First-principles data

| Crystal | Symmetry | System | Method | Remark | Result |
|---|---|---|---|---|---|
| amorphous In-Ga-Zn-O (In:Ga:Zn = 1:3:6) | - | O atom (bonded to 1 Ga and 3 Zn; 3.29 Å from the defect) at interstitial H (charge -1; as a hydroxyl; nearest metals Zn at 2.4 Å, Ga at 2.4 Å, Ga at 2.6 Å, Ga at 2.8 Å and Zn at 3.1 Å) | HSE06 on r²SCAN geometries | such values missed their lab check; a learned potential made the glass; metals trap two of the electrons, and in HSE06 such forms are almost never as stable as charge +1 | ¹⁷O C_Q 2.61 MHz |
| Si | - | defect pair of boron on a lattice site and platinum on a lattice site, spin magnetic moments of 0 and 1 μB in charge states +1 and 0, respectively | HSE06 | from an extrapolated curve; such barriers missed their lab check, and real ones can be far lower | electron capture barrier E_b (classical, CCD, initial charge state q = +1) 1.44 eV; classical hole capture barrier at charge 0 from the configuration coordinate diagram 0.18 eV |
| gas-phase dissociative electron attachment e⁻ + SnMe3(NiPr2) → SnMe3 + NiPr2⁻ | - | - | r²SCAN-D4//ωB97X-D3(BJ) | not checked against measurements | thermodynamic threshold energy at 0 K 1.69 eV |
| α-Ga2O3 (R-3c) with a 3.12% Sn fraction on the Ga sublattice (1.3×10²¹ cm⁻³) | - | periodic charge-neutral doping, pristine r2SCAN lattice constants, SOC not included | HSE06 on r²SCAN geometries | not checked against measurements | Ω_cell × rms electron–dopant matrix element M_kk′ for k and k′ 0.70 Å⁻¹ apart at 1.31 eV from the band edge 94 eV Å³ |
| Ge | - | defect pair of boron on a lattice site and antimony on a lattice site, at the experimental lattice parameters, charge state 0, C_3v symmetry | PBEsol | - | mean B–Ge distance over 3 neighbors of the defect B atom in a 64-site cell with one k-point 2.129 Å |
| (0001) surface of β-Si3N4 terminated by NH2 (6.0 nm⁻²) and NH (6.0 nm⁻²) | - | etch step (*N)2(*NH)Si(SH) + HF(g) + H2O(g) → (*N)2SiF(SH) + *NH2 + H2O(g) (HF breaking the Si-N back bond (to *NH), with H2O as the proton's relay), supercell cross-section 1.50 nm² | r²SCAN+rVV10 | not checked against measurements; the path runs on past a lower adduct | overall reaction energy (isolated reactants to isolated products) 1.31 eV; energy of the adsorbed products relative to the separated reactants 0.68 eV; E_des of the gaseous product 0.62 eV |
| RuSi | Pm-3m, #221 | yttrium diffusion via vacancies, substitutional on the Si site, paired with a Si vacancy, chemical potentials limited by the elemental phases or spontaneous vacancy formation, competing compounds neglected | optB86b-vdW on r²SCAN geometries | the same calculation in r2SCAN missed its lab check; diffusion in real samples may be far faster | E_a for diffusion, equilibrium c_v, Ru-rich 2.39 eV; E_a for diffusion, equilibrium c_v, Si-rich 2.99 eV |
| low-cristobalite SiO2(101) with 4.9 single silanol groups per square nanometre | - | reaction O-Ni(C5H5)* + H2 → O-NiH* + CpH (co-reactant's ligand exchange; following O-H* + NiCp2 → O-Ni(C5H5)* + CpH; the grafted Ni is bonded to one O of the surface), periodic surface cell, 1.63 nm² | rev-vdW-DF2//r²SCAN+rVV10 | not checked against measurements | adsorption energy of the reactant before it reacts (negative values mean binding) -0.08 eV; reaction energy ΔE, separated reactants → separated products 1.96 eV; reaction energy from separated reactants to separated products, best site found 1.92 eV; reaction energy ΔE, separated reactants → adsorbed products (before desorption) -0.32 eV; energy required to desorb the gaseous product 2.28 eV |
| short-circuited TiN(111)/Hf0.5Zr0.5O2(001)/TiN(111) capacitor with a polar Pca2_1 film and Ti-terminated electrodes | - | 8 cation planes thick, ordered alloy, rock-salt TiN strained to fit the film, abrupt single-domain model, polarization counted from cubic fluorite, with Nb in place of the metal of the electrode's first plane at its top interface, at the top electrode | TASK on r²SCAN+rVV10 geometries | the same calculation in r2SCAN+rVV10 missed its lab check; includes any change in the interface's bonding | n-type SBH difference between polarization states (away from minus toward the electrode) -0.93 eV |
| amorphous In-Ga-Zn-O (In:Ga:Zn = 2:1:1) | - | H atom (neighbours Ga at 1.79 Å (which has 4 O), Zn at 1.99 Å (3 O), In at 2.07 Å (4 O); nearest O at 2.47 and 2.56 Å; H at 2.28 Å) at an O vacancy holding two H (charge +2; as one H on metal and a hydroxyl; the missing O was bonded to 1 In, 2 Ga and 1 Zn; nearest metals Ga at 1.7 Å, Zn at 2.0 Å, In at 2.2 Å, Ga at 2.9 Å and In at 3.8 Å) | HSE06 on r²SCAN geometries | such values missed their lab check, which had only other elements; a learned potential made the glass | C_Q(²H) -0.029 MHz; quadrupolar asymmetry 0.28 |
| a 5-atom Re cluster on bare wurtzite ZnO(10-10) | - | - | r²SCAN+rVV10 | this method missed its lab check; reactions weren't searched for, so a lower one may exist | energy of the surface-bond-breaking configuration relative to the lowest-energy intact configuration -2.31 eV |
| amorphous In-Ga-Zn-O (In:Ga:Zn = 2:1:2) | - | O atom (bonded to 1 Ga and 2 Zn; to 1 In, 1 Ga and 2 Zn without the defect; 1.64 Å from the defect) at interstitial H (charge +1; as a hydroxyl; nearest metals Ga at 2.5 Å, Ga at 2.5 Å, Zn at 2.6 Å, In at 2.7 Å and In at 2.7 Å) | LAK on r²SCAN geometries | such values missed their lab check; a learned potential made the glass; includes a lasting rearrangement of the glass | ¹⁷O C_Q -4.05 MHz |
| transition state for gas-phase ligand exchange between PtCl2(CO)2 and GeH4 to give PtHCl(CO)2 and GeH3Cl | - | step 2 of the 2-step singlet mechanism | ωB97X-D3(BJ) | - | imaginary frequency magnitude 256 cm-1; internuclear distance R(Pt–Ge) of the additional bond between the two reactant fragments 2.67 Å; Mayer bond index of the additional Pt–Ge bond joining the two reactants 0.46; q_Hirshfeld (first reactant fragment) -0.02 e |
| InP | - | substitutional bismuth impurity at the indium site, charge +2, atom: P with 1 Bi at 2.62 Å and 3 In at 2.62 Å, 2.6 Å from the defect | r2SCAN | - | QTAIM atomic charge of P in the ground state -0.70 e |
| GaAs | F-43m, #216 | ordered Si-for-As substitution (1 per 8 As sites), electrically neutral F-43m cell of Ga8As7Si, shear loading along [11-2] on (111), fully relaxed apart from the imposed shear | RPBE | - | Cauchy shear stress at 1.4% shear strain 0.35 GPa; Cauchy shear stress at 3.5% shear strain 0.86 GPa; Cauchy shear stress at 7% shear strain 1.68 GPa; Cauchy shear stress at 10.5% shear strain 2.47 GPa; Cauchy shear stress at 14% shear strain 3.18 GPa; Cauchy shear stress at 17.5% shear strain 3.78 GPa |
| non-crystalline Ga-Zn oxide of metal composition Ga:Zn = 5:1 | - | O atom (neighbours Ga at 1.82 Å (which has 4 O), Ga at 1.86 Å (3 O), Zn at 1.95 Å (3 O); 2.93 Å from the defect) at an O vacancy (charge 0; the missing O was bonded to 3 Ga; nearest metals Ga at 1.4 Å, Ga at 1.6 Å, Ga at 2.6 Å, Ga at 3.3 Å and Ga at 3.3 Å), 1 eV broadening, energies calibrated against the measured ZnO peak | r²SCAN with half a core hole | not checked against measurements; a learned potential made the glass; includes a lasting rearrangement of the glass | X-ray absorption cross-section σ at O K-edge peak 1 of 3 0.90 Mb; X-ray absorption cross-section σ at the 2nd of 3 O K-edge peaks 1.26 Mb; O K-edge NEXAFS cross section at the 3rd of 3 maxima 0.81 Mb |
| non-crystalline In-Ga oxide of metal composition In:Ga = 1:5 | - | Ga atom (neighbours O at 1.93, 1.93, 1.95, 1.97 and 2.25 Å; H at 1.89 Å; nearest metal Ga at 2.97 Å; 1.89 Å from the defect) at interstitial H (charge -1; as H on metal; nearest metals Ga at 1.9 Å, In at 1.9 Å, Ga at 3.0 Å, Ga at 3.2 Å and Ga at 3.5 Å) | HSE06 ΔSCF on r²SCAN geometries | not checked against measurements; a learned potential made the glass; usually not the lowest form at this charge; without the cell's charged background, about 0.2 eV higher per unit of positive charge | core-electron binding energy shift ΔCEBE of Ga 2p from the Ga mean in the defect-free film 0.05 eV |
| lone Ga ad-atom on Cu(110) | - | - | r²SCAN+rVV10 | - | nearest-neighbor Cu distance at the saddle point of the minimum-barrier hop 2.32 Å; height h at the TS of the most favorable hop, above the top atom of the clean surface 1.21 Å; Bader charge at the transition state of the lowest-barrier hop 0.23 e; size of the adatom's Hirshfeld spin moment at the activated state of the easiest hop 0.00 μ_B |
| gallium and vanadium co-doped tetragonal-phase HfO2 (P42/nmc), at 9.38% and 9.38% of cation sites, respectively | - | zero external stress, random alloy modelled by one Hf26Ga3V3O64 SQS | HSE06 | not checked against measurements; the tetragonal cell is distorted, and is tetragonal only on average | calculated bandgap (counting any defect levels) 3.76 eV |
| the reaction MoBr4* → MoBr3* + Br* on Si-terminated tetragonal MoSi2(112) precovered with 16.9 Si per nm² | - | 1.24 nm² cell | harmonic transition-state theory on r²SCAN+rVV10//rev-vdW-DF2 | the same calculation in rev-vdW-DF2 missed its lab check on clean surfaces' barriers; the surface itself rearranges; the layer rearranges into a lower form than its reference; an adsorbed state may be short-lived; the layer has a lower arrangement that the search missed; the saddle has no imaginary mode on a rigid slab; counts from the reactant's rearranged layer; may be too fast, as any rise to the separated fragments isn't counted | log10 of the rate constant of the forward reaction in s⁻¹ at 200 °C 10.8; log10 of the rate constant of the forward reaction in s⁻¹ at 300 °C 11.2; log10 of the rate constant of the forward reaction in s⁻¹ at 400 °C 11.4 |
| an O vacancy near the interface of SiO2 on Si(001) (model 3) | - | 1.8 Å into the amorphous SiO2 from interface 1 | HSE06 | one site in one model; shallow levels aren't counted | single stable charge state over the full range of E_F in the Si gap 0.00 e |
| Mo3Si | Pm-3n, #223 | chlorine in an interstitial position, another low-energy site, Cl with 1 Si and 3 Mo neighbors, 1.39 Å from the nearest ideal Si lattice position | r2SCAN | - | Cl LVM energy (lowest of 3 modes, fixed host) 33 meV; ħω_2 of Cl in the frozen host (ω_1 ≤ ω_2 ≤ ω_3) 51 meV; highest vibrational mode energy ħω of Cl (host atoms fixed) 61 meV |
| cubic Y2O3 | Ia-3, #206 | defect pair of a substitutional nitrogen impurity at the oxygen site and a substitutional nitrogen impurity at the oxygen site, charge +2, spin 1, about C2 symmetry, nucleus: O with 4 Y at 2.17 to 2.36 Å, 4.66 Å from the atom with the most spin, mean of 2 alike | HSE06 | - | principal component of A(¹⁷O) with the smallest absolute value -0.67 MHz; principal component of A(¹⁷O) with the second-largest magnitude -0.73 MHz; oxygen-17 hyperfine interaction tensor eigenvalue farthest from zero -1.89 MHz; core contribution to the ¹⁷O Fermi contact term 0.30 MHz |
| non-crystalline In-Ga oxide of metal composition In:Ga = 2:1 | - | H on metal at an O vacancy holding one H (charge -1; with two electrons trapped on metals) | HSE06 on r²SCAN geometries | such values missed their lab check, which had only other elements; a learned potential made the glass; most sites may ionize in a larger cell; some sites aren't minima in HSE06; some sites include a lasting rearrangement of the glass; most sites are probably less stable than at charge +1 | arithmetic mean of the ²H C_Q magnitudes at 23 sites 0.066 MHz; smallest absolute ²H quadrupole coupling constant C_Q among 23 sites 0.033 MHz; largest absolute ²H quadrupole coupling constant C_Q among 23 sites 0.098 MHz; ²H C_Q magnitude std. dev. (1σ, 23 sites) 0.019 MHz; mean ²H abs(C_Q), 8 sites bonded to 2 In 0.056 MHz; ²H NQCC magnitude abs(C_Q), averaged over the 11 sites where it is bonded to 1 In and 1 Ga 0.077 MHz |